Simulation summary

Crystal & System & Functional & Remark & Highest harmonic eigenfrequency of the guest with the glass immobilised [1/cm] & 2nd highest harmonic frequency from the guest-only partial Hessian [1/cm] \\
\hline
amorphous-phase ZrSiO4 & one Ne atom, at one cell's bottleneck, in a ring of 2 Zr, 3 Si and 5 O atoms, centred 1.86 Å from the nearest atom of the undisturbed glass, closest contact Ne to O 2.29 Å, at the transition state & r2SCAN+rVV10 & a learned potential made the glass & 370 & 240 \\